According to DFT-r2SCAN, Sc4As3Se [I4/mmm] has a heat of formation of -1.7 eV per atom.

At the DFT-r2SCAN level, Hf5Si3B [P6_3/mcm] shows a heat of formation of -0.8 eV per atom.

In experiments on VF5 (Pnma), the formation enthalpy is -1481 kJ/mol, or -2.558 eV/atom (orthorhombic). At the r2SCAN+rVV10 level, VF5 [Pnma] shows a heat of formation of -2.9 eV per atom.

According to DFT-r2SCAN, Y3V4O12 [P2_1] has a heat of formation of -3.1 eV per atom.

At the DFT-HSE06 level, Ca2Hf3O8 [P-1] shows a heat of formation of -3.5 eV per atom.

At the HSEsol level, Al31Bi2Sb15As16 [P1] shows a heat of formation of -0.4 eV per atom.

At the DFT-r2SCAN level, Cs2CuGaBi2 [P42/m] shows a heat of formation of -0.3 eV per atom.

According to DFT-r2SCAN, Ba4TaN4 [C2/c] has a heat of formation of -1.1 eV per atom.